DFT results

amorphous ternary oxide containing gallium and zinc in a mole ratio of 1 to 2, Zn atom (bonded to 4 O; 3.59 Å from the defect) at an O vacancy holding one H (charge -1; as H on metal; the missing O was bonded to 1 Ga and 3 Zn; nearest metals Zn at 1.8 Å, Zn at 1.9 Å, Zn at 1.9 Å, Ga at 2.3 Å and Zn at 3.2 Å) by HSE06 on r2SCAN geometries (remark: such values missed their lab check; a learned potential made the glass; metals trap two of the electrons, and in HSE06 such forms are almost never as stable as charge +1; the sign means little, as η is near 1) -> C_Q (e²qQ/h) of ⁶⁷Zn -36.4 MHz
amorphous Ga-Zn oxide (Ga:Zn = 1:5), Zn atom (bonded to 4 O at 1.95 to 2.03 Å), defect-free, quenched sample 5 by HSE06 on r2SCAN geometries (remark: such values missed their lab check; a learned potential made the glass) -> C_Q (e²qQ/h) of ⁶⁷Zn 32.1 MHz
amorphous 1:1:2 indium-gallium-zinc oxide, Zn atom (bonded to 4 O; 3.39 Å from the defect) at an O vacancy holding two H (charge +2; as one H on metal and a hydroxyl; the missing O was bonded to 1 In, 1 Ga and 2 Zn; nearest metals Zn at 2.0 Å, Zn at 2.0 Å, In at 2.2 Å, Ga at 2.4 Å and Zn at 3.4 Å) by r2SCAN meta-GGA (remark: such values missed their lab check; a learned potential made the glass) -> C_Q (e²qQ/h) of ⁶⁷Zn -24.7 MHz, EFG tensor asymmetry 0.38
amorphous ternary oxide containing indium and zinc in a mole ratio of 1 to 2, Zn atom (with a share of the trapped electrons; neighbours O at 1.98, 2.03 and 2.19 Å; nearest metal Zn at 2.60 Å; 1.46 Å from the defect) at an O vacancy with one H 2.9 Å away (charge -1; as H on metal; the missing O was bonded to 4 Zn; the metals nearest to the vacant site are Zn at 1.5 Å, Zn at 1.6 Å, Zn at 1.8 Å, Zn at 2.3 Å and Zn at 3.2 Å) by LAK on r2SCAN geometries (remark: such values missed their lab check; a learned potential made the glass; it may ionize in a larger cell; metals trap two of the electrons, and in HSE06 such forms are almost never as stable as charge +1; the sign means little, as η is near 1) -> C_Q (e²qQ/h) of ⁶⁷Zn -15.7 MHz, EFG tensor asymmetry 0.99
amorphous ternary oxide containing gallium and zinc in a mole ratio of 1 to 1, Zn atom (bonded to 3 O and 1 H; to 4 O without the defect; 1.67 Å from the defect) at an O vacancy holding one H (charge +1; as H on metal; the missing O was bonded to 1 Ga and 2 Zn; nearest metals Zn at 1.7 Å, Zn at 2.0 Å, Ga at 2.9 Å, Ga at 3.0 Å and Ga at 3.4 Å) by HSE06 on r2SCAN geometries (remark: such values missed their lab check; a learned potential made the glass) -> C_Q (e²qQ/h) of ⁶⁷Zn 26.7 MHz
amorphous ternary oxide containing indium and zinc in a mole ratio of 1 to 5, Zn atom (neighbours O at 1.95, 2.02 and 2.05 Å; H at 1.62 Å; nearest metal Zn at 3.09 Å; 1.62 Å from the defect) at two interstitial H from a split H2 (charge 0; as one H on metal and a hydroxyl; the metals nearest to either H are Zn at 1.6 Å, Zn at 2.4 Å, Zn at 2.5 Å, In at 2.6 Å and In at 2.7 Å) by LAK on r2SCAN geometries (remark: such values missed their lab check; a learned potential made the glass; includes a lasting rearrangement of the glass) -> C_Q (e²qQ/h) of ⁶⁷Zn -23.7 MHz, EFG tensor asymmetry 0.86